Calculated properties

When wurtzite Al0.67Sc0.33N with As on 4.17% of the anion sites (stress-free, one quasi-random Al32Sc16N46As2 cell) is calculated with LDA (remark: the same calculation in r2SCAN+rVV10 missed its lab check), the thickness coupling coefficient kt² is 15.4 %.
When wurtzite AlN with Li on 12.5% of the cation sites and Ta on 12.5% of the cation sites (stress-free, one quasi-random Al36Li6Ta6N48 cell) is calculated with r2SCAN+rVV10 (remark: this method missed its lab check; the gap is narrow, which makes responses unsure), the thickness coupling coefficient kt² is 10.4 %.